Calculated properties

non-crystalline Y2Si2O7, reaction Y-O + H2O → Y-OH + H-O of one molecule with one Y-O bond, at one 2.32 Å bond picked for a low transition state, with the attacked Y bonded to 8 O, and the leaving O to 1 Si and 2 Y at angles of 100° and 163° to the bond, in the product
functional: r2SCAN+rVV10
remark: a learned potential made the glass; other bonds change too; the attacked bond doesn't fully break
partial charge of the attacked yttrium from Bader analysis: 2.32 e
QTAIM charge of the leaving O atom: -1.46 e
Bader charge on the O atom of the molecule: -1.36 e
net Bader charge on the transferring H: 0.63 e